First-principles data

formula; space group; case; lab value; functional; remark; static dielectric constant ε_0
rock salt magnesium selenide; Fm-3m, No. 225; -; -; DFT-LDA; -; 16.9
Cd4SiGeO8; F-43m, No. 216; using the Zn4SiGeO8 cell parameters; -; DFT (PBEsol); -; 8.6
pyrochlore lutetium titanate; Fd-3m, No. 227; at a pressure of 4.5 GPa; -; r2SCAN meta-GGA; -; 150.0
K2NiF4-type dicalcium silicate; -; +0.8% uniaxial deformation along [110]; -; r2SCAN meta-GGA; -; 15.3
OsSi4P4; P1; -1.5% uniaxial strain along [010]; -; r2SCAN meta-GGA; -; 16.3
beta-Ga2O3; C2/m; +2.4% biaxial strain in the (100) plane, other dimensions held; unstrained Ga2O3 (C2/m): static permittivity = 10.2 (approximate value); DFT (PBEsol); -; 12.9
lanthanum lutetium scandium oxide (La2LuScO6); P-6m2, No. 187; -; -; r2SCAN meta-GGA; -; 17.1
Li2GeSSe2; Cmc21, No. 36; -; -; DFT (PBEsol); -; 8.3
strontium stannate; Imma, No. 74; -; SrSnO3 (perovskite, Pnma): static permittivity = 18 (ceramic, 293 K, at 1 MHz); DFT (PBEsol); -; 19.5
InGa3AlN5; R3m; -; -; DFT (PBEsol); doubtful; 11.2
Ba2SeH2; I4/mmm; -; -; r2SCAN meta-GGA; -; 12.9
CdZn3SeTe3; Amm2; -; -; DFT (PBEsol); doubtful; 11.6
beryllium magnesium telluride (BeMg3Te4); Cm, No. 8; -1.5% uniaxial deformation along [010]; -; r2SCAN meta-GGA; -; 7.8
tetragonal silver gallium sulfide; -; -; static permittivity = 8.37 (chalcopyrite); DFT-LDA; doubtful; 10.2
Cs3K2LiSb2; R-3m; -; -; r2SCAN+D4; -; 12.8
yttrium scandium vanadium oxide (YScV2O8); I-4, No. 82; under biaxial strain of +1.5% in the (001) plane, other dimensions fixed; -; r2SCAN meta-GGA; -; 25.8
calcium gallium oxide (CaGa4O7); C2/c, No. 15; -; -; DFT (PBEsol); -; 12.1
α-beryllium oxide; -; (10-10) plane strained biaxially by -1%; unstrained BeO (wurtzite, P63mc): static permittivity = 6.5 (293 K, at 1 MHz); DFT-LDA; -; 6.7
SbAlO3; R3m, No. 160; -; -; DFT (PBEsol); -; 19.4
sodium silver titanium sulfide (NaAg3TiS4); P-43m, No. 215; -; -; r2SCAN meta-GGA; -; 7.5
strontium calcium oxide (Sr3CaO4); P-43m, No. 215; -; -; DFT (PBEsol); -; 7.2
MgSiAsP; I212121, No. 24; -; -; DFT (PBEsol); doubtful; 12.0
Fr2Na3I2Br3; C2/m, No. 12; -; -; r2SCAN meta-GGA; -; 6.7
yttrium aluminum oxide (YAl3O6); R-3, No. 148; -; -; DFT (PBEsol); -; 13.2